Calculated properties

Calculations on the (111) surface of L12 TiPt3 [Pm-3m] with RPBE (remark: on (111), O next to Ti, H to Pt) yield a dissociative chemisorption energy of H2O with fragments on neighbouring sites at the RPBE level of -0.79 eV. Calculations on the (105) surface of ThSi2-type YSi2 [I41/amd] with RPBE (remark: on (105), O next to Y, H to Si) yield a dissociative chemisorption energy of H2O with fragments on neighbouring sites at the RPBE level of -0.35 eV.